Computed values

According to r²SCAN+D3(BJ)-ATM, ZrTiO4 (zirconium titanate) (space group I-4m2, No. 119) has a lowest optical-branch frequency at the BZ center (negative for an imaginary mode) of -145.9 cm^-1, a mean electronic dielectric constant ε∞ of 5.076, a n∞ (orientational average) of 2.253 and a Δn (ne − no) of -0.130. Experiment gives ZrTiO4 (Pbcn) a refractive index of 2.2 (film, at 500 nm).